First-principles data

At the RPBE level, a neutral aluminum vacancy in ordered Sc₀.₆Al₀.₄N (R3̄m) (40-atom supercell) (remark: doubtful: the moment doesn't fit the electron count, so bands are partly filled on this k-mesh) shows a M_tot per cell of 1.396 μ_B and a highest spin moment of any atom of 0.162 μ_B.

According to DFT (LDA), a carbon atom occupying a nitrogen lattice site (site 2 of 2) in beta-silicon nitride (P6₃/m) (1 out of 16) (remark: doubtful: the moment doesn't fit the electron count, so bands are partly filled on this k-mesh) has a M_tot per cell of 0.501 μ_B and a highest spin moment of any atom of 0.327 μ_B.

At the SCAN level, a phosphorus atom occupying an oxygen lattice site (site 4 of 4) in ordered Sn₀.₇₅Ge₀.₂₅O₂ (Pmmm) (1 out of 16) shows a M_tot per cell of 1 μ_B and a highest spin moment of any atom of 0.349 μ_B.

According to rVV10, a neutral H interstitial in SnO (Pmn21) (under +2.4% of biaxial strain in the (010) plane, 32-atom cell) has a M_tot per cell of 0.998 μ_B and a highest spin moment of any atom of 0.059 μ_B.

According to DFT-PBEsol, a nitrogen atom occupying an oxygen lattice site (site 1 of 3) in ordered PbZr₀.₅Ti₀.₅O₃ (I4mm) (x_N = 8.33%) has a M_tot per cell of 0.998 μ_B and a highest spin moment of any atom of 0.427 μ_B.

At the DFT-HSE06 level, a boron atom occupying a carbon lattice site (site 1 of 6) in SnSi₅C₆ (P3m1) (1 out of 18) (remark: doubtful) shows a M_tot per cell of 0.109 μ_B and a highest spin moment of any atom of 0.021 μ_B.

At the DFT-PBEsol level, a copper atom occupying a cadmium lattice site (next to 1 S and 3 Se) in HgCd₂S₂Se (P3m1) (1 out of 8) (remark: doubtful) shows a M_tot per cell of 0.444 μ_B and a highest spin moment of any atom of 0.124 μ_B.

According to DFT-PBEsol, P substituting for S (site 1 of 3) in Cd2SSe (P1) (1 in 6) (remark: doubtful) has a M_tot per cell of 0.417 μ_B and a highest spin moment of any atom of 0.068 μ_B.

According to DFT-PBE, a hydrogen atom occupying an oxygen lattice site in YAuO₂ (P6₃/mmc) (biaxial ε∥ = -1.5% on (0001), doping level 1/16) (remark: doubtful) has a M_tot per cell of 0.337 μ_B and a highest spin moment of any atom of 0.031 μ_B.

According to PBE+D3, Zn substituting for Ga in beta-GaSe (P63/mmc) (under -0.8% of biaxial strain in the (0001) plane, 1 in 16) (remark: doubtful: the moment doesn't fit the electron count, so bands are partly filled on this k-mesh) has a M_tot per cell of 0.501 μ_B and a highest spin moment of any atom of 0.027 μ_B.

According to SCAN, a carbon atom occupying a nitrogen lattice site (site 4 of 8) in GeHf₅N₈ (Pm) (x_C = 12.5%) has a M_tot per cell of 1 μ_B and a highest spin moment of any atom of 0.395 μ_B.

According to SCAN, a carbon atom occupying a nitrogen lattice site (site 4 of 8) in GeSi₂N₄ (Pm) (x_C = 12.5%) has a M_tot per cell of 1 μ_B and a highest spin moment of any atom of 0.246 μ_B.

At the r2SCAN+D3(BJ) level, a neutral lithium interstitial in selenium disulfide (SeS₂) (C2) (24-atom supercell) shows a M_tot per cell of 1 μ_B and a highest spin moment of any atom of 0.292 μ_B.

At the PBE+D3 level, P substituting for S (next to 1 Mg and 3 Zn) in MgCdZn2S4 (R3m) (25% P) (remark: doubtful) shows a M_tot per cell of 0.184 μ_B and a highest spin moment of any atom of 0.079 μ_B.

According to mBJ, Cd substituting for Al (5-fold site) in Al2O3 (R3m) (1 in 14) has a M_tot per cell of 1 μ_B and a highest spin moment of any atom of 0.408 μ_B.

At the rVV10 level, Nb substituting for W in WMoO6 (Pm) (1 in 4) (remark: doubtful) shows a M_tot per cell of 0.329 μ_B and a highest spin moment of any atom of 0.029 μ_B.